DFT results

orthorhombic V2IrRh5 intermetallic (Amm2, no. 38) by rVV10 (remark: doubtful: it includes the strain energy of another functional's geometry) -> heat of formation -0.37 eV/atom
RhAuSn2 (P-3m1) by PET-OMAD-S (machine-learned potential) -> heat of formation -0.38 eV/atom
orthorhombic ordered Li2BaAs1.5P0.5 (Amm2, no. 38) by DFT-LDA -> heat of formation -0.93 eV/atom
IrI3 (C2/m) by r2SCAN+rVV10 -> heat of formation -0.50 eV/atom
monoclinic Ru5NiPt2 intermetallic (C2/m, no. 12) by MACE-MPA-0 (machine-learned potential) -> heat of formation 0.11 eV/atom
rhombohedral SnSi5C6 (R3, no. 146) by DFT (r2SCAN) -> heat of formation -0.12 eV/atom
orthorhombic Na2SnICl3 (Amm2, no. 38) by PET-OMat-S (machine-learned potential) -> heat of formation -1.48 eV/atom
hexagonal zirconium rhodium germanide (ZrRh6Ge4) (P-6m2, no. 187) by hybrid DFT (HSE06) -> heat of formation -0.86 eV/atom
VGe2 (P6222) by hybrid DFT (HSE06) -> heat of formation -0.18 eV/atom
tetragonal CdInGaSiAs4 (I-4, no. 82) by PET-OMat-S (machine-learned potential) -> heat of formation -0.19 eV/atom
rhombohedral vanadium hafnium tantalum carbide (VHf2TaC4) (R-3m, no. 166) by hybrid DFT (HSE06) (remark: doubtful: it includes the strain energy of another functional's geometry) -> heat of formation -0.82 eV/atom
tetragonal Y5AuCu4 intermetallic (P4/mmm, no. 123) by hybrid DFT (HSE06) (remark: doubtful: it includes the strain energy of another functional's geometry) -> heat of formation -0.38 eV/atom
tetragonal ordered HfSi0.5Ge0.5O4 (I-4m2, no. 119) by DFT-LDA (remark: doubtful: it includes the strain energy of another functional's geometry) -> heat of formation -3.31 eV/atom
tetragonal hafnium silicide (Hf8Si) (I4/mmm, no. 139) by MS0 (remark: doubtful: it includes the strain energy of another functional's geometry) -> heat of formation -0.08 eV/atom
orthorhombic Sr2ZnPAs (Cmc2_1, no. 36) by PET-OMat-S (machine-learned potential) -> heat of formation -0.96 eV/atom
tetragonal TiNi2Cu intermetallic (P4/mmm, no. 123) by hybrid DFT (HSE06) (remark: doubtful: it includes the strain energy of another functional's geometry) -> heat of formation -0.26 eV/atom